Simulation summary

Crystal	Space group	Case	Method	Remark	Result
Cu2GeSSe2	Cmc21	+1.12% shear strain between [100] and [010]	HSE06	-	computed E_gap 1.15 eV
Hg₄Mg₂PbSe₇	R3m	-	HSE06	-	ρ 6.399 g/cm³; mean nearest-neighbor separation 2.655 angstrom; cell parameter a 4.346 angstrom; c lattice constant 76.68 angstrom; d_avg (Se site to first-shell neighbours) 2.676 angstrom
Al₄Pt₂TiW	Pmm2	-	PET-MAD-S 1.6 (machine-learned potential)	without LO-TO splitting	highest-frequency Γ mode without LO–TO splitting 387 cm^-1
Sr5Cd	P4/mmm	-	SevenNet-0 (machine-learned potential)	without LO-TO splitting	highest-frequency Γ mode without LO–TO splitting 92 cm^-1
HgIn₂S₄	I4̄	-	PBEsol	-	incompressibility 30 GPa
Au2ZnSiSeTe3	P1	-	LDA	-	computed E_gap 0.57 eV
Nb3WSi2C6	P3m1	-	BEEF-vdW	-	mean atomic volume 12.8 A^3/atom
TaMo2S3Se3	Cm	-	N12	-	density of states N(E) averaged over approximately E_F ± 0.2 eV 0.377 states/eV per atom
CFe₂LaZn₂	P4/mmm	-	HSE12	doubtful; without LO-TO splitting	highest-frequency Γ mode without LO–TO splitting 492 cm^-1
Na₄O₅W	I4	-	DSH	-	computed E_gap 7.42 eV
AsCaRh	P4₂/mmc	-	HSE06	doubtful: it includes the strain energy of another functional's geometry	E_form -0.43 eV atom⁻¹
CoFe₄Sn₂	R3̄m	-	MACE-MPA-0 (machine-learned potential)	-	G_Hill 49.94 GPa; aggregate Young's modulus Y (VRH) 134.2 GPa; elastic stiffness c11 252.9 GPa; elastic stiffness c12 117.4 GPa; elastic stiffness c13 84.47 GPa; elastic stiffness c33 214.2 GPa
Lu₂STe	R3̄m	-	LAK	-	density of states N(E) averaged over approximately E_F ± 0.2 eV 0.304 states/eV per atom; ⟨v_F⟩ 3.853 10⁵ m/s
MnZnCr3AlSe8	R3m	-	MACE-MPA-0 (machine-learned potential)	-	mean atomic volume 21.5 A^3/atom
Cu₃MoTe₄	P4̄3m	-	LDA	-	mean atomic volume 23.9 A^3/atom
AlO₄W	C2/m	under biaxial strain of -1.2% in the (001) plane	GLLB-SC	-	computed E_gap 2.04 eV